Simulation summary

| Crystal | Space group | Method | Computed least direct gap [eV] | Computed band gap with spin-orbit coupling [eV] |
|---|---|---|---|---|
| Sn2Na2Se3 | I2_13 | HSE | 1.30 | 1.05 |